{"formula": "ThBi", "sg": "Imma", "xc": "r2SCAN-L", "DOS near EF (about ±0.4 eV) [states/eV per atom]": 0.979}
{"formula": "FePtNi14", "sg": "Amm2", "xc": "HISS", "DOS near EF (about ±0.4 eV) [states/eV per atom]": 0.273, "degree of spin polarisation around EF [%]": -18.88, "highest spin moment of any atom [μB]": 3.428}
{"formula": "WTiTa2O8", "sg": "Cm", "xc": "TM", "DOS near EF (about ±0.4 eV) [states/eV per atom]": 0.198}
{"formula": "HfW4Si3C8", "sg": "P3m1", "xc": "GGA-PBEsol", "DOS near EF (about ±0.4 eV) [states/eV per atom]": 0.431}